Computed values

Zr_Ti substitutional defect at the 180° DW on (100) in tetragonal BaTiO₃, coherently strained on SrTiO₃, defect in the 0 charge state at (0.5, 0.5, 0.5) of the non-polar reference cell, areal defect density on the wall 1/65 Å⁻², flat-wall migration; r²SCAN on r²SCAN+rVV10 geometries (remark: not checked against measurements); migration barrier for the domain-wall step through the defect, easier direction 0.180 eV; Eb (wall step through the defect, harder direction) 0.180 eV; maximum cumulative energy rise as the domain wall passes the defect, easier direction 0.339 eV; overall activation energy for the domain wall to cross the defect, harder direction 0.340 eV; DW migration barrier, defect-free, same wall area 0.312 eV
antipolar orthorhombic (Pbca) HfO2 with Co on 6.25% of the cation sites and compensating vacancies on 3.12% of the O sites, stress-free, one quasi-random Hf30Co2O62 cell; r²SCAN+rVV10; volume per cation 32.85 Å3; net spin moment per supercell from a spin-parallel start 6 Bohr magnetons
beta-carborundum, point defect Niᵢ, uncharged; GGA-PBEsol; Ni–C interatomic distance (4 closest C neighbours) 1.98 angstrom; longitudinal force constant ΦL(Ni–C) for the 4 C atoms nearest to Ni 9.3 eV/Å²; Ni–Si interatomic distance (6 closest Si neighbours) 2.26 angstrom; longitudinal force constant ΦL(Ni–Si) for the 6 Si atoms nearest to Ni 4.8 eV/Å²
gas-phase dissociative ionization e⁻ + ZrCp(OH)2 → Zr(OH)2 + Cp⁺ + 2 e⁻; r²SCAN-D4//ωB97X-D3(BJ) (remark: not checked against measurements; a ground state's spin is unsure); thermochemical onset at 0 K 12.62 eV
monoclinic zirconium(IV) oxide, point defect H_O, threefold-coordinated O site, +1 charge state; r2SCAN meta-GGA; on-site force constant of H along the softest direction 1.9 eV/Å²; on-site force constant of H along the intermediate principal axis 4.4 eV/Å²; largest eigenvalue of the on-site force-constant matrix of H 6.6 eV/Å²
hexagonal titanium diboride (TiB₂) (No. 191), migration of the H interstitial, highest saddle point for diffusion in the (001) plane, H coordinated by 2 B and 2 Ti; r2SCAN meta-GGA; H Bader charge -0.62 e; hydrogen atomic volume V from Bader partitioning 3.4 Å3
Cu₂O(100) with a bridging OH density of 5.6 nm⁻², as a model of the native oxide on Cu, reaction O-H* + Ru(cymene)(chd) → O-Ru(cymene)(chd·H)* (Ru(cymene)(chd) = (1,3-cyclohexadiene)(p-cymene)ruthenium), cell footprint 1.43 nm², gas pressure set to 10 Pa; transition-state theory on r²SCAN+rVV10 (remark: this method missed its lab check on sticking probabilities; a lower path may exist; crowded by its periodic images; the product can fall back, so it assumes a further step that takes 1 s); log10 of the net rate per site in s⁻¹ at 150 °C, ignoring competing reactions -10.2; log10 of the net rate per site in s⁻¹ at 250 °C, ignoring competing reactions -11.0; log10 of the net rate per site in s⁻¹ at 350 °C, ignoring competing reactions -11.9; log10 of the net rate per site in s⁻¹ at 450 °C, ignoring competing reactions -12.5
alpha-quartz GeO2 (P3121), vacancy of Ge, in its lowest form at each charge; DD-r²SCAN (remark: depends on the cell's size; not checked against measurements); pressure dependence of the (0/-2) level above EV, d(ET − EV)/dP -100 meV/GPa; shift per unit pressure of the (0/-2) trap depth measured from the conduction band edge, EC − ET 147 meV/GPa
tetragonal (P42/nmc) Hf0.5Zr0.5O2 with Al on 6.25% of the cation sites and compensating vacancies on 1.56% of the O sites, clamped to the polar phase's (001) plane at -3% biaxial strain, in its own lowest orientation, one quasi-random Hf15Zr15Al2O63 cell; r²SCAN+rVV10 (remark: the tetragonal cell is distorted, and is tetragonal only on average); volume per cation 32.48 Å3; average in-plane normal stress, (σ1 + σ2)/2, tension positive -8.9 GPa
GaN(101̄0) with one NH₂ on each surface Ga atom and one H on each surface N atom, C atom (in C6H6N; bonded to H and 2 C; one of 5 alike) of the adsorbed product of the step NH2* + aniline → NHPh* + NH3, surface concentration Γ = 1.01 nm⁻²; HSE06 ΔSCF on r²SCAN+rVV10 geometries (remark: its lab check passed, but had no case like this; the product may have lower forms); C 1s XPS peak position on a binding-energy scale zeroed at the adsorbate-free surface's vacuum level and calibrated with one measured line 288.28 eV
Al(CH₃) on Mo(111); optB88-vdW//rev-vdW-DF2 (remark: the same calculation in rev-vdW-DF2 missed its lab check); E_f [reference phases: Al(s), CH₄(g), H₂(g)] -1.15 eV
Si(100)-(2×1), with one F on each dimer atom, etch step (*Si)SiF3 + *Ge-F → *Si + *Ge + SiF4(g) (SiF4 leaving, with a neighbour's F; once the site has reacted with 2 F2; Ge in place of one of the site's Si neighbours), 1.18 nm² cell; r²SCAN+rVV10 (remark: this method missed its lab check on desorption); overall reaction energy to the desorbed products 0.11 eV; desorption energy of the gaseous reaction product 0.43 eV
aqueous reaction H2O + Si(OH)3(OSiF(OSi(OH)3)2) → Si(OH)4 + Si(OH)3(OSiF(OH)(OSi(OH)3)), 1 M in pure H2O, no dissociation, no explicit solvent waters; PBE0-D3(BJ)/SMD//B3LYP-D4 (remark: checked against only a few measurements); ΔG_rxn at 25 °C 12.2 kJ/mol
tetragonal magnesium difluoride, point defect Cuᵢ; DD-RSH-CAM (remark: a lower state may be missing; this method missed its lab check on levels); zero-phonon line energy E_ZPL for capture of a hole by the defect with charge +1 8.19 eV; relaxation energy for hole capture in charge state +1 2.23 eV; mean energy of the phonons coupled to hole capture by a centre of charge +1 60 meV; lower bound on the electron–phonon coupling strength (Huang–Rhys S) for hole capture at defect charge +1 37.3; classical activation energy for non-radiative capture of a hole by the defect with charge +1 3.99 eV; emission maximum assuming radiative hole capture by a center of charge +1 5.96 eV
unsupported (111) nanosheet comprising 8 cationic layers of m-Hf₀.₅Zr₀.₅O₂ (P21/c), alternating Hf and Zr planes, in-plane lattice parameters relaxed, as-cut areas used, clean surfaces; r²SCAN+rVV10 (remark: not checked against measurements); average bond length of 2-fold coordinated O at the surface with the lower vacuum level 1.99 angstrom; average Bader charge QB of oxygen with 2 neighbouring cations at the face where the vacuum level is lower -1.26 e; average bond length of 3-fold coordinated O at the surface with the lower vacuum level 2.14 angstrom; average Bader charge QB of oxygen with 3 neighbouring cations at the face where the vacuum level is lower -1.33 e; average bond length of 4-fold coordinated O at the surface with the lower vacuum level 2.20 angstrom; average Bader charge QB of oxygen with 4 neighbouring cations at the face where the vacuum level is lower -1.35 e
the gas-phase dissociation Ta(NtBu)H⁺ → TaH⁺ + NtBu; ωB97M-V//ωB97X-D3(BJ) (remark: not checked against measurements); dissociation energy (T = 0 K) 6.42 eV
gas-phase reaction ZnCpMe → ZnMe + Cp; r²SCAN-D4//PBE0-D3(BJ) (remark: not checked against measurements); bond dissociation enthalpy (BDE) at 298 K 286.5 kJ/mol
amorphous In-Ga-Zn oxide (In:Ga:Zn = 4:2:3), Ga atom (bonded to 4 O; 3.71 Å from the defect) at an O vacancy (charge 0; the missing O was bonded to 1 In, 1 Ga and 2 Zn; nearest metals Ga at 1.7 Å, Zn at 1.9 Å, Zn at 2.0 Å, In at 2.9 Å and Ga at 3.2 Å); HSE06 on r²SCAN geometries (remark: such values missed their lab check; a learned potential made the glass); ⁷¹Ga QCC (C_Q) -8.4 MHz
F⁻ production by DEA to gas-phase RuF₃(NH₂) with RuF₂(NH₂) as the neutral fragment; B2GP-PLYP-D3(BJ)//ωB97X-D3(BJ) (remark: not checked against measurements; a ground state's spin is unsure); thermochemical onset at 0 K 0.06 eV
reaction Rh(C2H4)2(acac)* + O* → Rh(C2H4)2* + CH3C(O)2CHC(CH3)O* on Rh(111), acac: acetylacetonate; harmonic transition-state theory on optB88-vdW//rev-vdW-DF2 (remark: the same calculation in rev-vdW-DF2 missed its lab check on barriers; only an estimate, as no saddle converged); log₁₀(k1/s⁻¹), forward step, per site with θ = 1 for each adsorbed reactant, T = 200 °C -2.2; log₁₀(k1/s⁻¹), forward step, per site with θ = 1 for each adsorbed reactant, T = 300 °C 0.7; log₁₀(k1/s⁻¹), forward step, per site with θ = 1 for each adsorbed reactant, T = 400 °C 2.7; log10 of the reverse rate constant in s⁻¹ at 300 °C, per site at unit coverages 6.8
gas-phase reaction SbOBr₂⁻ → SbOBr + Br⁻; ωB97M-V//ωB97X-D3(BJ) (remark: not checked against measurements); dissociation energy (T = 0 K) 2.04 eV
diamond-cubic germanium, point defect Sb_Ge, charge state +1, free-carrier scattering neglected, defect concentration 1 × 10²⁰ cm⁻³; r²SCAN + T-matrix and Boltzmann transport (remark: this method missed its lab check on dopants that give free carriers); reduction in lattice thermal conductivity at 300 K 18 %; increase in inverse thermal conductivity at 300 K 3.7 m K/kW
hydrogenated amorphous silicon (a-Si:H) containing 10% hydrogen (H₁₂Si₁₀₈ supercell), one NH3 molecule; PBE0-D3(BJ) on r²SCAN+rVV10 geometries (remark: not checked against measurements; a learned potential made the glass; for the intact gas, which may also react with the glass; in some cells the gas only turns or shifts at the saddle, or the barrier is only a lower bound for its path, or a lower path may be missing, or the top is approximate, as no saddle converged, or what the saddle joins is unconfirmed, or another electronic state may be lower, or counted from a lower form of the glass); median percolation barrier for diffusion through 5 glass cells, each measured from its deepest site 4.00 eV
zinc-blende indium monophosphide, point defect Pt_In; DD-RSH-CAM (remark: spin-orbit coupling matters here, and is left out; less sure for a partly filled d or f shell); (+1/0) level relative to the valence band maximum 0.43 eV; (+1/0) level's depth below the conduction band minimum 1.02 eV; (0/−1) level relative to the valence band maximum 0.84 eV; (0/−1) level's depth below the conduction band minimum 0.61 eV